Relaxed structures from a DFT study of these cases:
- cleavage on the (100) plane of CuAl2 (I4/mcm); C16 structure
- the (100) surface of CuAl2 (I4/mcm); C16 structure, a cut that shares one atomic plane's atoms between the two sides, with Al outermost on both sides

They can include metastable forms, forms that only their symmetry keeps from distorting, and reference structures, such as a clean host or a free molecule. Many lattices were held, and may come from another functional. Learned potentials proposed many of the starting structures, and made any amorphous part.

A slab (24 Al and 12 Cu atoms), relaxed in r2SCAN with the first 8 atoms held:
36
Lattice="4.8066 0 0 0 5.9857 0 0 0 29.5" pbc="T T F"
Al 2.403 0.955 13.19
Al 0 5.031 13.19
Al 0 2.038 14.274
Al 2.403 3.947 14.274
Cu 1.202 0 15.229
Cu 3.605 0 15.229
Al 2.403 2.038 16.183
Al 0 3.947 16.183
Cu 1.202 2.993 6.449
Cu 3.605 2.993 6.449
Al 2.403 0.928 7.187
Al 0 5.057 7.187
Al 0 1.976 8.323
Al 2.403 4.01 8.323
Cu 1.202 0 9.242
Cu 3.605 0 9.242
Al 2.403 2.004 10.208
Al 0 3.981 10.208
Al 0 0.94 11.286
Al 2.403 5.046 11.286
Cu 1.202 2.993 12.224
Cu 3.605 2.993 12.224
Al 0 0.965 17.266
Al 2.403 5.021 17.266
Cu 1.202 2.993 18.244
Cu 3.605 2.993 18.244
Al 2.403 0.974 19.143
Al 0 5.012 19.143
Al 0 2.065 20.309
Al 2.403 3.92 20.309
Cu 1.202 0 21.122
Cu 3.605 0 21.122
Al 2.403 2.048 22.355
Al 0 3.938 22.355
Al 0 0.916 23.163
Al 2.403 5.07 23.163

A slab (24 Al and 12 Cu atoms), relaxed in r2SCAN with the first 10 atoms held:
36
Lattice="4.8066 0 0 0 5.9857 0 0 0 30.5" pbc="T T F"
Cu 1.202 2.993 13.19
Cu 3.605 2.993 13.19
Al 2.403 0.955 14.145
Al 0 5.031 14.145
Al 0 2.038 15.229
Al 2.403 3.947 15.229
Cu 1.202 0 16.183
Cu 3.605 0 16.183
Al 2.403 2.038 17.138
Al 0 3.947 17.138
Al 2.378 4.94 6.588
Cu 1.162 3.004 7.306
Cu 3.59 3.002 7.307
Al 4.783 5.095 8.078
Al 2.38 1.023 8.168
Al 4.782 1.995 9.215
Al 2.377 3.924 9.32
Cu 1.176 5.981 10.19
Cu 3.598 5.973 10.189
Al 4.797 3.937 11.145
Al 2.397 1.994 11.178
Al 4.801 0.946 12.23
Al 2.397 5.036 12.231
Al 0.002 0.978 18.226
Al 2.405 5.073 18.256
Cu 1.206 3.027 19.179
Cu 3.607 3.026 19.176
Al 2.407 0.98 20.164
Al 0.005 5.068 20.153
Al 0.005 1.995 21.125
Al 2.407 4.025 21.231
Cu 1.207 0.029 22.23
Cu 3.612 0.032 22.221
Al 4.806 3.974 22.993
Al 2.408 2.106 23.102
Al 0.006 1.512 23.886
